We ran r2SCAN meta-GGA on neutral Au on the Pt site (Au_Pt) in L12 PtAu3 (32-atom host supercell) (remark: doubtful) and found that its mean density of states in a window of roughly ±0.4 eV centred on EF is 0.358 states/eV per atom.
When O substituting for N in Sc3LaN (space group Pm-3m) (25% O) is calculated with r2SCAN meta-GGA, the mean density of states in a window of roughly ±0.4 eV centred on EF is 1.026 states/eV per atom.